[DFT (r2SCAN)] Mn4Fe2GeSi (space group No. 115), neutral silicon antisite on the manganese site (Si_Mn) (site 3 of 3), cell size N_atoms = 32: mean outward shift of the defect site's first shell of neighbours = -0.015 Å, largest shift of a host atom = 0.272 Å
[DFT (r2SCAN)] Sn3Si5 (space group P3m1), neutral Si vacancy (site 4 of 5), 32-atom cell: mean outward shift of the defect site's first shell of neighbours = -0.488 Å, largest shift of a host atom = 2.030 Å
[DFT (r2SCAN)] ZrFeRhGa (space group F-43m), neutral Fe vacancy, 32-atom cell: mean outward shift of the defect site's first shell of neighbours = -0.021 Å, largest shift of a host atom = 0.081 Å
[DFT (r2SCAN)] V3N2 (space group No. 167), neutral nitrogen vacancy (Vac_N), cell size N_atoms = 40: mean outward shift of the defect site's first shell of neighbours = -0.015 Å, largest shift of a host atom = 0.123 Å
[r2SCAN+rVV10] Mo4SSe2Te5 (space group No. 156), neutral selenium vacancy (V_Se) (site 2 of 2), cell size N_atoms = 36: mean outward shift of the defect site's first shell of neighbours = 0.086 Å, largest shift of a host atom = 0.171 Å
[DFT (r2SCAN)] ZrNi4Cu (space group F-43m), neutral Ni-on-Cu antisite, 24-atom cell: mean outward shift of the defect site's first shell of neighbours = -0.008 Å, largest shift of a host atom = 0.032 Å
[DFT (r2SCAN)] CaMg2Cu4 (space group No. 139), neutral calcium vacancy (V_Ca), cell size N_atoms = 28: mean outward shift of the defect site's first shell of neighbours = -0.095 Å, largest shift of a host atom = 0.294 Å
[DFT (r2SCAN)] Ba2SrCaO4 (space group No. 10), neutral calcium vacancy (V_Ca), cell size N_atoms = 32: mean outward shift of the defect site's first shell of neighbours = 0.373 Å, largest shift of a host atom = 0.379 Å
[DFT (r2SCAN)] NiCu2In (space group P4/mmm), neutral Cu-on-Ni antisite, 32-atom cell: mean outward shift of the defect site's first shell of neighbours = 0.015 Å, largest shift of a host atom = 0.028 Å
[DFT (r2SCAN)] ordered Ge0.1875Si0.8125 (space group No. 5), neutral silicon vacancy (V_Si) (site 4 of 7), cell size N_atoms = 48: mean outward shift of the defect site's first shell of neighbours = -0.288 Å, largest shift of a host atom = 0.455 Å
[DFT (r2SCAN)] Ga3Al3PAs5 (space group No. 6), neutral aluminum vacancy (V_Al) (site 3 of 3), cell size N_atoms = 24: mean outward shift of the defect site's first shell of neighbours = -0.047 Å, largest shift of a host atom = 0.127 Å
[hybrid DFT (HSE06)] GaI2 (space group No. 5), neutral iodine vacancy (V_I) (site 2 of 2), cell size N_atoms = 48: mean outward shift of the defect site's first shell of neighbours = -0.241 Å, largest shift of a host atom = 1.571 Å
[DFT (r2SCAN)] InGa3N2As2 (space group No. 6), neutral gallium vacancy (V_Ga) (site 1 of 3), cell size N_atoms = 32 (remark: doubtful: the result may have an error that comes from the set-up or the analysis): mean outward shift of the defect site's first shell of neighbours = 0.126 Å
[DFT (r2SCAN)] Li4ZnN2 (space group R-3m), neutral N vacancy, 28-atom cell: mean outward shift of the defect site's first shell of neighbours = 0.147 Å, largest shift of a host atom = 0.328 Å
[DFT (r2SCAN)] Al5NAs4 (space group Cm), neutral Al vacancy (site 5 of 5), 50-atom cell (remark: doubtful: a label or description may not fit the structure that was computed): mean outward shift of the defect site's first shell of neighbours = 0.629 Å
[DFT (r2SCAN)] rubidium potassium silver phosphide (Rb3KAg2P2) (space group Pm), neutral potassium-on-rubidium antisite defect (site 1 of 3), supercell size: 32 atoms: mean outward shift of the defect site's first shell of neighbours = -0.017 Å, largest shift of a host atom = 0.096 Å
[DFT (r2SCAN)] CdZn5SSe5 (space group Cm), neutral Zn vacancy (site 5 of 5), 36-atom cell: mean outward shift of the defect site's first shell of neighbours = -0.050 Å, largest shift of a host atom = 0.091 Å
[DFT (r2SCAN)] PdNi3Se6 (space group No. 146), neutral selenium vacancy (V_Se) (site 2 of 2), cell size N_atoms = 30: mean outward shift of the defect site's first shell of neighbours = 0.043 Å, largest shift of a host atom = 0.153 Å
[DFT (r2SCAN)] CrGaAl2 (space group No. 139), neutral chromium antisite on the gallium site (Cr_Ga), cell size N_atoms = 32: mean outward shift of the defect site's first shell of neighbours = -0.007 Å, largest shift of a host atom = 0.057 Å
[DFT (r2SCAN)] Fe13Co3 (space group No. 123), neutral iron antisite on the cobalt site (Fe_Co) (site 3 of 3), cell size N_atoms = 32: mean outward shift of the defect site's first shell of neighbours = 0.019 Å, largest shift of a host atom = 0.020 Å
[DFT (r2SCAN)] HfZrAuAg (space group No. 99), neutral gold antisite on the zirconium site (Au_Zr), cell size N_atoms = 32: mean outward shift of the defect site's first shell of neighbours = -0.021 Å, largest shift of a host atom = 0.157 Å
[DFT (r2SCAN)] YRh7 (space group No. 225), neutral rhodium vacancy (V_Rh) (next to 12 Rh), cell size N_atoms = 32: mean outward shift of the defect site's first shell of neighbours = 0.007 Å, largest shift of a host atom = 0.007 Å
[DFT (r2SCAN)] In2Ga3P4As (space group Cm), neutral In vacancy (next to 3 As and 1 P), 30-atom cell: mean outward shift of the defect site's first shell of neighbours = -0.398 Å, largest shift of a host atom = 0.452 Å
[DFT (PBEsol)] PuSi2 (space group No. 191), neutral plutonium vacancy (V_Pu), cell size N_atoms = 36 (remark: not the ground state): mean outward shift of the defect site's first shell of neighbours = -0.080 Å, largest shift of a host atom = 0.118 Å
[DFT (PBEsol)] MnRhPt6 (space group I4/mmm), neutral Rh-on-Pt antisite (site 2 of 2), 32-atom cell: mean outward shift of the defect site's first shell of neighbours = -0.016 Å, largest shift of a host atom = 0.020 Å
[DFT (r2SCAN)] Ni4AgAl5 (space group No. 123), neutral silver vacancy (V_Ag), cell size N_atoms = 40: mean outward shift of the defect site's first shell of neighbours = -0.045 Å, largest shift of a host atom = 0.073 Å
[DFT (r2SCAN)] Sc3Au2CuZn3 (space group No. 157), neutral gold vacancy (V_Au), cell size N_atoms = 27: mean outward shift of the defect site's first shell of neighbours = -0.047 Å, largest shift of a host atom = 0.111 Å
[DFT (r2SCAN)] Rh2AuIn (space group No. 123), neutral gold vacancy (V_Au), cell size N_atoms = 32: mean outward shift of the defect site's first shell of neighbours = -0.047 Å, largest shift of a host atom = 0.047 Å
[DFT (r2SCAN)] HgZn2Te3 (space group Cm), neutral Zn vacancy, 30-atom cell: mean outward shift of the defect site's first shell of neighbours = -0.148 Å, largest shift of a host atom = 0.189 Å
[DFT (r2SCAN)] Co3PdNi2 (space group No. 187), neutral cobalt vacancy (V_Co) (next to 6 Co, 3 Ni and 3 Pd), cell size N_atoms = 54: mean outward shift of the defect site's first shell of neighbours = -0.027 Å, largest shift of a host atom = 0.041 Å
[DFT (r2SCAN)] WMo9Ge4Si2 (space group No. 1), neutral molybdenum vacancy (V_Mo) (site 2 of 8), cell size N_atoms = 32: mean outward shift of the defect site's first shell of neighbours = -0.045 Å, largest shift of a host atom = 0.231 Å
[DFT (r2SCAN)] HfTiNi2Cu2Ga2 (space group No. 115), neutral titanium vacancy (V_Ti), cell size N_atoms = 32: mean outward shift of the defect site's first shell of neighbours = -0.407 Å, largest shift of a host atom = 0.929 Å